Calculated properties

When RhBiSe [P213] (+2% biaxial strain in the (111) plane) is calculated with PBEsol, the strain-induced change in total energy is 9.180 meV/atom and the average in-plane stress (σxx + σyy)/2 (tensile > 0) is 3.533 GPa.
We ran HSE06+D3(BJ) on Ti4S5Se2Te [P3m1, trigonal] and found that its theoretical Eg is 0.0 eV.
We ran SOGGA on HgZnSeTe [P3m1, trigonal] and found that its average volume per atom is 28 Å3/atom.
When CCl3F [Pnma, orthorhombic] (pressure: 6 GPa) is calculated with B1WC, the theoretical Eg is 6.4 eV.
We ran MACE-MPA-0 (machine-learned potential) on Ba3N [Cmme, orthorhombic] (remark: doubtful: it relaxed to a cell whose proportions differ from the given one's by over 8%; without LO-TO splitting) and found that its highest Γ-point phonon frequency is 337 1/cm.
We ran HSE06 on AgNCO [R3m] (on the lattice of NaNCO) and found that its theoretical minimum direct energy gap is 3.369 eV and its hole effective mass mh* harmonically averaged over directions is 1.100 m₀.
When Na2CaHfTe4 [P2/m, monoclinic] ((010)-plane biaxial strain: -1%) is calculated with r²SCAN+D3(BJ)-ATM, the strain-induced change in total energy is 1.332 meV/atom and the average in-plane stress (σxx + σyy)/2 (tensile > 0) is -0.723 GPa.
When C6H12N2O8 [P-1] is calculated with r²SCAN+D3(BJ) (remark: doubtful), the hole effective mass mh* harmonically averaged over directions is 3.106 m₀.
We ran PBEsol on Nb7Co6 μ phase (-1% axial strain in the [1-100] direction) and found that its D(E) averaged from about 0.4 eV below to about 0.4 eV above EF is 1.076 states/eV per atom, its strain-induced change in total energy is 1.582 meV/atom and its uniaxial tensile stress (negative in compression) is -3.189 GPa.
We ran RPA@r²SCAN on LaTiP2 [R-3m, rhombohedral] (remark: doubtful: it includes the strain energy of another functional's geometry) and found that its formation energy from the elements is -1.3 eV atom⁻¹.
When LiNaTa2Se6 [Amm2, orthorhombic] is calculated with PBEsol, the theoretical minimum direct energy gap is 1.117 eV.
We ran PBEsol on HfZr3N4 [C2/m] (+0.75% uniaxial strain along [100]) and found that its average volume per atom is 12 Å3/atom.